r2SCAN run on ordered Ag2GeSTe1.5Se0.5 (P1) (remark: doubtful: the gap is so narrow that the bands may be inverted) finished: hole effective mass (harmonic mean over directions) = 0.814 m_e
LDA (VWN) run on GaHgCl (P3m1) finished: hole effective mass (harmonic mean over directions) = 0.573 m_e
optB86b-vdW+U run on MgZn4S5 (R-3m) finished: hole effective mass (harmonic mean over directions) = 0.633 m_e
r2SCAN run on Ac4Se3SCl4 (P-43m) (remark: doubtful) finished: hole effective mass (harmonic mean over directions) = 1.220 m_e
LDA run on Ca2HgZnSe4 (R3m) finished: hole effective mass (harmonic mean over directions) = 0.265 m_e
r2SCAN run on Mo2Y5LaO12 (P1) (remark: doubtful) finished: hole effective mass (harmonic mean over directions) = 4.498 m_e
vdW-DF3-opt1 run on Tl2MgCaI6 (Pm) finished: hole effective mass (harmonic mean over directions) = 0.588 m_e
OFR2 run on RuOsAs4 (P2/m) (remark: doubtful) finished: hole effective mass (harmonic mean over directions) = 0.927 m_e
r2SCAN+D3(BJ) run on RbTaOI4 (C2) (remark: doubtful) finished: hole effective mass (harmonic mean over directions) = 0.897 m_e
LDA run on CdNaCsS2 (I-4m2) finished: hole effective mass (harmonic mean over directions) = 0.591 m_e
PBEsol run on Pb3Sr2BaSe4S2 (C2) finished: hole effective mass (harmonic mean over directions) = 0.331 m_e, VRH shear modulus G = 27.05 GPa, Hill-averaged Young's modulus = 68.74 GPa, maximum zone-centre phonon frequency ω_max of the modelled cell = 204.2 cm⁻¹, ΔE_mix vs. C2/m BaSr2Pb3S6 and C2/m BaSr2Pb3Se6 = 6.918 meV per atom, polycrystalline Poisson's ratio ν (Hill average) = 0.271
LDA run on Nb2Mg3O8 (C2/m) (remark: doubtful) finished: hole effective mass (harmonic mean over directions) = 3.633 m_e
PBEsol run on Zn2SrK2S4 (C2/m) finished: hole effective mass (harmonic mean over directions) = 0.880 m_e, VRH shear modulus G = 14.39 GPa, Hill-averaged Young's modulus = 36.15 GPa, polycrystalline Poisson's ratio ν (Hill average) = 0.256, longitudinal sound speed in the polycrystalline material = 3.725 km s⁻¹
r2SCAN+D3(BJ) run on NaK2P (Fm-3m) (remark: doubtful) finished: hole effective mass (harmonic mean over directions) = 2.767 m_e
r2SCAN+D4 run on ordered AlP0.6Sb0.4 (I-4m2) (remark: doubtful) finished: hole effective mass (harmonic mean over directions) = 0.319 m_e
WC run on CdKCsO2 (C2/m) (remark: doubtful) finished: hole effective mass (harmonic mean over directions) = 2.044 m_e
r2SCAN run on cesium hexachloroplumbate(IV) (P-3m1) (remark: doubtful) finished: hole effective mass (harmonic mean over directions) = 2.528 m_e
r2SCAN run on InNaRb2Cl4 (P2/m) finished: hole effective mass (harmonic mean over directions) = 1.571 m_e
r2SCAN+D3(BJ)-ATM run on TiNa2RbCsTe4 (P2) finished: hole effective mass (harmonic mean over directions) = 0.884 m_e, maximum zone-centre phonon frequency ω_max of the modelled cell = 290.6 cm⁻¹
mTASK run on YSc2InN4 (P-42m) (remark: doubtful) finished: hole effective mass (harmonic mean over directions) = 2.777 m_e
PBEsol+D3(BJ) run on GaPSiS (P3m1) (remark: doubtful: the gap is so narrow that the bands may be inverted) finished: hole effective mass (harmonic mean over directions) = 0.285 m_e
PBEsol+D3(BJ)-ATM run on RbKNa2Se2 (P4mm) finished: hole effective mass (harmonic mean over directions) = 1.104 m_e, VRH shear modulus G = 12.55 GPa, Hill-averaged Young's modulus = 32.28 GPa, elastic constant C11 = 45.51 GPa, elastic constant C12 = 9.58 GPa
SCAN+rVV10 run on Cd2Zn4Se4STe (P1) finished: hole effective mass (harmonic mean over directions) = 0.294 m_e
PBEsol+D3(BJ) run on ordered BiTeI0.75Cl0.25 (Cm) finished: hole effective mass (harmonic mean over directions) = 0.727 m_e